{"formula": "NpNiBN", "sg": "P4/nmm", "xc": "r2SCAN meta-GGA", "formation energy [eV per atom]": -1.02}
{"formula": "TiFeCo", "sg": "Imma, #74", "xc": "r2SCAN meta-GGA", "density [g/cm³]": 6.96, "energy above competing phases [meV/atom]": 69, "cohesive energy [eV/atom]": 4.93, "states at Fermi level [per eV per atom]": 0.92}
{"formula": "H in a dilute W–Zr alloy (8 ppm Zr) at 280 °C", "xc": "Our DFT code (LDA)", "migration barrier [eV]": 0.152, "trap's binding energy [eV]": 0.215, "log10 of the apparent D in m²/s": -8.438, "log10 of the permeability in mol/(m s Pa^½)": -15.01}
{"formula": "GaP, doped with 10^19 cm⁻³ Zn, grown at 900 °C with anion share 0.6 and 10^−1 bar of hydrogen, annealed at 475 °C", "xc": "HSE (33% exact exchange) defect energies in mass action", "log10 of the holes per cm³": 18.99, "log10 of the solubility per cm³": 19.40, "supersaturation [eV]": -0.156}
{"formula": "(1 1 0) Pt2Al surface", "sg": "Fm-3m, #225", "xc": "DFT (PBE)", "surface energy [J/m²]": 1.65}
{"formula": "CaLuPt2", "sg": "Pm-3m, #221", "xc": "r2SCAN meta-GGA", "net magnetic moment [μB per atom]": 0.00}
{"formula": "germanium containing 10^20.35 gallium atoms per cm³ as grown in a 10^−3.5 bar hydrogen ambient at 900 °C", "xc": "VASP (PBEsol with hybrid band edges)", "log10 of the holes per cm³": 20.35, "log10 of the compensating charge per cm³": 14.71}
{"formula": "WMoO6", "sg": "P21", "xc": "HSE06 hybrid DFT", "calculated least direct gap [eV]": 3.17}
{"formula": "CaCeBi2O6", "sg": "P-1, #2", "xc": "r2SCAN meta-GGA", "net magnetic moment [μB per atom]": 0.00}
{"formula": "−1% strained surface of H3C–Si–O–Si(NH)–OCH3 dimers", "xc": "DFT (PBE)", "strain and crowding energy [eV per dimer]": 1.02, "ionisation energy [eV]": 3.45}
{"formula": "(0001) Sr2Ir3Ge surface", "sg": "R-3m, #166", "xc": "r2SCAN meta-GGA", "surface energy [J/m²]": 0.72}
{"formula": "NiCuBe2", "sg": "Fm-3m, #225", "xc": "r2SCAN meta-GGA", "volume [Å³ per atom]": 9.1}
{"formula": "GdBeB", "sg": "P-6m2, #187", "xc": "r2SCAN meta-GGA", "density [g/cm³]": 6.75, "energy above competing phases [meV/atom]": 162, "cohesive energy [eV/atom]": 4.86, "states at Fermi level [per eV per atom]": 0.40}
{"formula": "LaNiC2", "sg": "Amm2", "xc": "r2SCAN meta-GGA", "density [g/cm³]": 6.61, "energy above competing phases [meV/atom]": -37, "cohesive energy [eV/atom]": 6.30, "states at Fermi level [per eV per atom]": 0.51}
{"formula": "Rb2Sn2O3", "sg": "R-3m, #166", "xc": "r2SCAN meta-GGA", "net magnetic moment [μB per atom]": 0.00}
{"formula": "Pt3In/Re(0001) at +2% strain, 250 °C", "xc": "RPBE harmonic vibrations", "M-CO stretch of atop CO [cm⁻¹]": 427, "C-O stretch of atop CO [cm⁻¹]": 2037}
{"formula": "(0 0 1) Ni2ZnGe surface", "sg": "P21, #4", "xc": "PET-MAD, on a structure that it relaxed and DFT didn't", "adsorption energy of H by a learned potential, which relaxed the structure [eV]": -0.56, "adsorption energy of CH3 by a learned potential, which relaxed the structure [eV]": 0.42, "adsorption energy of H less that of CH3 by a learned potential, which relaxed the structure [eV]": -0.99}
{"formula": "MgNbF6", "sg": "P4/m, #83", "xc": "r2SCAN meta-GGA", "density [g/cm³]": 3.15, "energy above competing phases [meV/atom]": 69, "cohesive energy [eV/atom]": 5.10, "states at Fermi level [per eV per atom]": 0.14}
{"formula": "K2GeF6:Mn4+ (P = 8 GPa)", "xc": "Our DFT code and PySCF (periodic CASCI)", "²E level [eV]": 1.813, "Stokes shift of ⁴T2 [eV]": 0.405, "emission energy [eV]": 1.813}
{"formula": "SrCu2GeSe4", "sg": "Ama2, #40", "xc": "r²SCAN+rVV10", "density [g/cm³]": 5.34, "energy above competing phases [meV/atom]": 13, "cohesive energy [eV/atom]": 3.94, "measured": "density = 5.279 g/cm³ (orthorhombic, single crystal, from X-ray cell)"}
{"formula": "LaInO3", "sg": "Imma", "xc": "r2SCAN meta-GGA", "bulk modulus [GPa]": 152}
{"formula": "Ba2CuFeO5", "sg": "P4/mmm, #123", "case": "neutral oxygen vacancy defect", "xc": "r²SCAN+U", "change of the net moment by a vacancy [μB]": 0.01}
{"formula": "YReB2", "sg": "Pnma, #62", "xc": "r²SCAN+rVV10", "volume [Å³ per atom]": 12.6}
{"formula": "Tl2Sn3O7", "sg": "P-1, #2", "xc": "DD-r²SCANH with spin-orbit coupling", "excess of the least direct gap over the band gap by DD-r2SCANH [eV]": 0.14}